Computed values

| Crystal | Symmetry | Case | Theory | Remark | Result |
|---|---|---|---|---|---|
| P impurity in the coherent twin boundary (Σ3 [1-10](111) symmetric tilt) of FCC Rh | - | substituting for Rh, 3.2 solute atoms per nm² | PBEsol + Landauer transport | the same calculation in r2SCAN missed its lab check on pure metals' clean boundaries; may not be converged | segregation-induced change in GB specific resistance 0.22 fΩ m²; ASR (area-specific resistance) 0.298 fΩ m²; average reflection probability R 39.6 %; ballistic Landauer conductance per unit area 1.329 ×10¹⁵ S/m² |
| amorphous In-Zn-O with In:Zn = 1:1 | - | Zn atom (bonded to 4 O; 3.58 Å from the defect) at interstitial H (charge -1; as a hydroxyl; nearest metals Zn at 2.5 Å, In at 2.6 Å, In at 2.7 Å, Zn at 2.8 Å and In at 2.8 Å) | LAK on r²SCAN geometries | such values missed their lab check; a learned potential made the glass; it may ionize in a larger cell; metals trap two of the electrons, and in HSE06 such forms are almost never as stable as charge +1; includes a lasting rearrangement of the glass | electric quadrupole interaction constant C_Q(⁶⁷Zn) 26.5 MHz |
| fluorinated bixbyite In2O3(111), with 3.4 bridging F per nm², after adsorbing 1.1 HF per nm² | - | removal of one surface atom as InF3(g), 1.78 nm² cell | HSE06//r²SCAN+rVV10 | not checked against measurements; a rebuilt layer, which a real surface needn't reach; an upper bound | minimum removal energy over the sites sampled, any ligands coming from the surface 4.70 eV |
| TiSi2 | Fddd | Pt on Si's site | r2SCAN meta-GGA | not checked against measurements | dissolution energy of Pt with elemental bulk Pt and Si as reference states 0.68 eV |
| gas-phase dissociative electron attachment e⁻ + TiCp(NH2) → TiCp + NH2⁻ | - | - | r²SCAN-D4//ωB97X-D3(BJ) | not checked against measurements; a ground state's spin is unsure | thermodynamic threshold (T = 0 K) 3.63 eV |
| Si(100)-(2×1):H with one H per dimer Si | - | ordered monolayer of the alkyne C14H26 (Si-H* + R-C≡CH → Si-CH=CHR*, R = dodecyl), 3.38 molecules per nm², 2 per cell | rev-vdW-DF2 | this kind of calculation missed its lab check; such changes were mostly too negative | vacuum level shift ΔE_vac on coating, excluding band bending -0.86 eV |
| clean W(110) surface | - | HfCl4 adsorbed on a full inhibitor layer of iodoethane (bound by EtI → C2H4* + I* + ½ H2; 2.7 per nm²), 1.48 nm² cell | r²SCAN+rVV10 | - | closest Hf···C contact, Hf of the molecule to C of an inhibitor 3.34 Å; Δz of the precursor's Hf from the undisturbed layer's top heavy atom, positive above it 2.7 Å; total Bader charge of the adsorbed molecule -0.05 e |
| ethylenediamine-assisted hydrolysis of the Si–Si bond in the silicon cluster model SiH(SiH3)2-SiH3 in aqueous solution | - | 3 further explicit waters, etchant at 1 mol/L, associative path | B3LYP-D4/C-PCM | this method missed its lab check | rise in G at 25 °C evaluated between the same two points as the ωB97M-V barrier 71.0 kJ/mol |
| TiN(111) ending in a complete oxygen layer at the would-be nitrogen sites, with every third O atom bonded to H | - | WF6 adsorbed, 0.93 nm² cell | optB88-vdW//r²SCAN+rVV10 | not checked against measurements; crowded by its periodic images; the adsorbed molecule is an ion | adsorption energy of the intact molecule, negative when bound -0.92 eV |
| polar orthorhombic (Pca21) Hf0.5Zr0.5O2 with Ce on 9.38% of the cation sites | - | stress-free, one quasi-random Zr15Hf14Ce3O64 cell, uniform polarization reversal with oxygen crossing the cation planes, through Pbcm | r²SCAN+rVV10 | - | average anion displacement relative to the cations 0.732 Å; path-averaged effective charge of an anion -2.04 e |
| hcp Ru (21-31) twin boundary, O segregant | - | one solute atom per 0.93 nm² | DFT (PBEsol) | only its sign in r2SCAN was checked against measurements | ΔW_sep per solute atom (Rice-Wang), solute at the most stable site of either fracture surface, negative for embrittlement -2.48 eV |
| the aqueous oxidation of the In-P bond of In(OH)2(H2O)-PH2 (a cluster model of InP) by Cl2 | - | 3 further explicit waters, etchant at 1 mol/L, multistep oxidation | ωB97M-V/C-PCM//B3LYP-D4 | this method missed its lab check; the change with temperature is unreliable; rough, as its top isn't a saddle; the metal has fewer neighbors than in many solids, so may react far more easily than its film; the metal may hold too few waters; ωB97M-V's barriers on metals are below measured ones | log10(k_Eyring/s⁻¹) per bond at 80 °C with 1 mol/L etchant 11.5 |
| Au | Fm-3m, #225 | defect pair of a vacancy and vanadium on a lattice site, in the lowest form on its migration path | RPBE | the same calculation in PBEsol missed its lab check | defect relaxation volume -10.1 Å^3 |
| P6₃mc phase of ZnO with 2.08% of its zinc atoms replaced by tin (8.8×10²⁰ cm⁻³) | - | periodic array of neutral dopants, at the undoped r2SCAN lattice, no spin-orbit coupling | TASK on r²SCAN geometries | not checked against measurements; the conduction band edge is ill-defined | energy of the lowest split conduction-band-edge level in the doped crystal relative to the undoped edge -0.529 eV; spectral weight of the lowest level of the split conduction band edge 71 %; change in energy on doping of the second-lowest level arising from the conduction band edge splitting 0.867 eV; Bloch spectral weight of the next-to-lowest level of the split CB edge 28 % |
| 3-atom Ti cluster on the Ir(111) surface | - | lowest flat-lying form | r²SCAN+rVV10 | - | closest Ti···Ti contact within the cluster 3.17 Å; closest contact with a surface Ir atom 2.31 Å; Bader charge transfer from the cluster to the support (positive when the cluster loses electrons) 3.50 e; sum of the Hirshfeld spin moments of the cluster atoms 0.3 μ_B; adhesion energy relative to the free cluster frozen in its supported geometry (positive = bound) 15.75 eV |
| Mo–O bond-breaking step in the wet etching of MoO3 (modeled by the MoO2(OH)-OMoO2OH cluster) by aqueous HO2⁻ with retention of the etchant's O–O bond | - | 3 further explicit waters, etchant at 1 mol/L, a path on which the metal first binds the new group | ωB97M-V/SMD//B3LYP-D4 | this method missed its lab check; includes the metal's uptake of water; the metal may hold too few waters; forms with a further bridge, which can be much lower, were left out | electronic energy change on forming the reactant complex from the isolated reactants -163.3 kJ/mol; electronic energy of INT1 (scissile bond intact, new group other than water bound to the metal) relative to the isolated reactants -159.8 kJ/mol; electronic energy of the second transition state (hydrogen transfer) with respect to the isolated reactants -139.0 kJ/mol; relative electronic energy of intermediate 2 with the bond uncleaved and a new ligand other than water at the metal center (separated reactants = 0) -182.2 kJ/mol; E_elec(PC) rel. to isolated reactants -151.2 kJ/mol |
| an extra Na atom in hydrogenated amorphous carbon (a-C:H) with 36% H | - | charge 0, mean over cells' lowest sites | r2SCAN meta-GGA | this method missed its lab check; the glass is a bond-switching model; charge or spin leaves the guest in some cells | nearest-neighbor distance of Na 2.35 Å |
| Lu-doped antipolar orthorhombic Pbca Hf0.5Zr0.5O2 with 18.8% Lu on the cation sites and 4.69% charge-compensating O vacancies on the O sites | - | stress-free, one quasi-random Hf13Zr13Lu6O61 cell | HSE06 on r²SCAN+rVV10 geometries | not checked against measurements; the polar phase is strongly distorted; a more distorted form of the stress-free antipolar phase is lower | E_HOMO − E_HOMO(polar Pca2_1 phase), anion-aligned -0.08 eV; ΔE_CBM vs polar Pca21 phase (anion alignment) 0.52 eV |
| methylated amorphous SiO2 with 2.8 Si-CH3/nm² and 1.4 OH/nm² (model of SiOCH) | - | reaction O-H* + SiPh(OMe)3 → O-SiPh(OMe)2* + MeOH (SiPh(OMe)3 = trimethoxy(phenyl)silane), 1.45 nm² cell | optB88-vdW//r²SCAN+rVV10 | not checked against measurements; one patch of a glass that a learned potential made; the slab may have a lower form | reaction energy from the separated reactants to the adsorbed products -1.26 eV; energy of the separated products relative to the separated reactants -0.71 eV; reaction energy between isolated reactants and isolated products, surface annealed -0.93 eV; E_des of the gaseous product 0.55 eV |
| clean Cu(111) surface | - | reaction Hf(OtBu)4 → C16H35HfO4* + H* (by C-H scission; Hf(OtBu)4 = tetrakis(tert-butoxo)hafnium) at a full inhibitor layer of ethanol (bound by EtOH → C2H5O* + ½ H2; 4.7 per nm²), less one molecule per cell,, 1.48 nm² cell, gas at 10 Pa | transition-state theory on r²SCAN+rVV10 | not checked against measurements; the inhibitors move aside, over an unknown barrier; with estimated vibrations | log10 A (s⁻¹), reaction from the adsorbed state, 250 °C 11.6; lg(k/s⁻¹) for the reaction starting from the adsorbed state, 250 °C -1.7 |
| wurtzite ZnO | P63mc | As on Zn's site, charge +3, no free-carrier scattering, 1e20 defects/cm³, averaged over directions | HSE06 (partly with r²SCAN force constants) + T-matrix and Boltzmann transport | the same calculation in r2SCAN missed its lab check on dopants that give free carriers | phonon thermal conductivity at 300 K with the defect's mass mismatch but unchanged force constants 53.8 W/(m·K) |
| a-HfO2 with 6.7 F/nm² | - | ligand transfer F* + Zn(C2H5)2 → C2H5* + ZnF(C2H5), which hands C2H5 to a top Hf atom (originally bonded to 5 F and 1 O), 1.19 nm² cell | RPBE//r²SCAN+rVV10 | r2SCAN+rVV10 missed its lab check on barriers; a higher saddle may lie on the way; one patch of a glass that a learned potential made; the barrier may be largely the molecule's release from another site; the surface is metastable, as it has a lower form | energy barrier from the adsorbed state 1.04 eV; transition state energy with respect to the separated reactants 1.54 eV; reverse barrier from the adsorbed products 0.60 eV; overall activation barrier including product desorption (maximum energy increase from any state to a subsequent one) 1.54 eV |
| amorphous InGaZnO4 (cooled at 3 K/ps) | - | O atom (neighbours Ga at 1.88 Å (which has 3 O), Ga at 1.89 Å (4 O), In at 2.16 Å (5 O); 2.55 Å from the defect) at interstitial H (charge -1; as H on metal; nearest metals Ga at 1.6 Å, In at 2.1 Å, Zn at 2.6 Å, Zn at 3.2 Å and Zn at 3.3 Å) | r2SCAN meta-GGA | not checked against measurements; a learned potential made the glass; usually not the lowest form at this charge; includes a lasting rearrangement of the glass; without the cell's charged background, about 0.2 eV higher per unit of positive charge; with the core hole its sign may differ | initial-state O 1s core-level shift (CLS) from the mean O binding energy in the defect-free film 0.03 eV; initial-state chemical shift of the O 1s XPS binding energy from the same atom's defect-free value 0.62 eV |
| TaF3(ads) on TaSi2(10-12) with Si termination | - | - | RPBE//rev-vdW-DF2 | the same calculation in rev-vdW-DF2 missed its lab check on binding energies; some starts fell apart, so it may be short-lived | Gibbs adsorption energy within the harmonic approximation at 200 °C and 10 Pa -0.87 eV; Gibbs adsorption energy within the harmonic approximation at 300 °C and 10 Pa -0.60 eV; Gibbs adsorption energy within the harmonic approximation at 400 °C and 10 Pa -0.33 eV |
| gas-phase reaction Hf(N(CH3)2)3Cp + SiH3NHSiH3 → Hf(N(SiH3)2)(N(CH3)2)3 + CpH | - | second reactant: a molecular model of an imide bridge; surface modeled: silicon nitride | ωB97X-D3(BJ) | - | d(Hf-C) for the reacting bond of reactant 1 2.51 Å; Mayer bond order (MBO) of the reactive Hf–C bond in the first reactant 1.60; Hirshfeld charge of Hf in the first reactant 0.63 e; second reactant's reacting H–N bond length 1.01 Å; Mayer's bond order for the reacting hydrogen-nitrogen bond in the second-listed reactant 0.91 |
| gas-phase dissociation RuCp(CO)⁻ → Ru(CO) + Cp⁻ | - | - | ωB97M-V//ωB97X-D3(BJ) | not checked against measurements | dissociation energy (T = 0 K) 2.87 eV |
| calcium fluoride CaF2 | Fm-3m, #225 | Na atom occupying a Ca lattice site, in its lowest form at each charge | HSE06 hybrid DFT | the supercell may bias an open shell's anisotropy; not checked against measurements | Fermi level above E_V at which the stable charge state changes between 0 and -1, for a hydrostatic volume change of -1.5% 1.213 eV; Fermi level above E_V at which the stable charge state changes between 0 and -1, for a hydrostatic volume change of +1.5% 1.205 eV; E_v-referenced 0/-1 charge-state transition energy at -2% biaxial strain in the (001) plane, most favourable orientation 1.208 eV; E_v-referenced 0/-1 charge-state transition energy at +2% biaxial strain in the (001) plane, most favourable orientation 1.178 eV; CTL (0/-1) from the valence band edge at -1% strain, [110] uniaxial loading, most favourable orientation 1.209 eV; CTL (0/-1) from the valence band edge at +1% strain, [110] uniaxial loading, most favourable orientation 1.205 eV |
| non-crystalline RuO2 skin on Ru(0001) carrying 3.8 OH groups per nm² (native oxide of ruthenium, modelled) | - | reaction O-H* + Ru(EtCp)2 → O-Ru(EtCp)* + EtCpH (Ru(EtCp)2 = bis(ethylcyclopentadienyl)ruthenium) at a full inhibitor layer of (dimethylamino)trimethylsilane (bound by SiMe3(NMe2) + H* → SiC3H9* + C2H7N; 2.5 per nm²), less one molecule per cell,, 1.57 nm² cell | r²SCAN+rVV10 | not checked against measurements; its electronic state is in doubt; one patch of a glass that a learned potential made; the separated products may be too high | energy of the separated products relative to the separated reactants 0.81 eV |
| 1T-HfS2 | - | Mg in an interstitial position, with the pure elements as reservoirs | r²SCAN+rVV10 with HSE06 band edges | a lower state may be missing; not checked against measurements | formation energy for E_F in the middle of the band gap -2.73 eV; most stable charge state with the Fermi level at midgap 2 e |
| monoclinic ZrO2 | P21/c | Hg on Zr's site, net spin 0 μB at charge +2 and 1 μB at charge +1 | r2SCAN meta-GGA | such values missed their lab check | Franck–Condon shift d_FC in charge state +2, from the geometry of charge state +1 0.65 eV; Huang–Rhys factor on the q = +2 potential energy surface, starting from the q = +1 structure 17; effective phonon energy ħΩ in charge state +2, along the +2/+1 configuration coordinate 28 meV; Franck–Condon shift d_FC in charge state +1, from the geometry of charge state +2 0.91 eV; Huang–Rhys factor on the q = +1 potential energy surface, starting from the q = +2 structure 27; effective phonon energy ħΩ in charge state +1, along the +2/+1 configuration coordinate 27 meV |
| homogeneous gas-phase protolytic reaction between GaF3 and HCOOH producing Ga(HCOO)F2 and HF | - | - | transition-state theory with Eckart tunneling on CCSD(T)//ωB97X-D3(BJ) | the same calculation in ωB97M-V missed its lab check on rates; in ωB97M-V at 300 °C it's limited by collisions, so only an upper bound; overstated, as the saddle lies below the reactants; its basis overbinds saddles with such heavy atoms, so the barrier is probably too low | log₁₀[k_∞(100 °C)/(cm³ molec⁻¹ s⁻¹)] -9.4; log₁₀[k_∞(200 °C)/(cm³ molec⁻¹ s⁻¹)] -9.4; log₁₀[k_∞(300 °C)/(cm³ molec⁻¹ s⁻¹)] -9.4; log₁₀[k_∞(400 °C)/(cm³ molec⁻¹ s⁻¹)] -9.5 |
| (Y, F)-codoped ZrO2 in the antipolar Pbca structure (12.5% cation and 6.25% anion substitution, respectively) | - | stress-free, one quasi-random Zr28Y4O60F4 cell | r²SCAN+rVV10 | not checked against measurements | energy relative to the polar orthorhombic Pca2_1 phase -10.9 meV per formula unit |